First-principles data

ordered Na0.5Li0.5BO2 [I-4, No. 82], -2.4% uniaxial strain along [110] by HSE06@PBE → calculated Eg 8.58 eV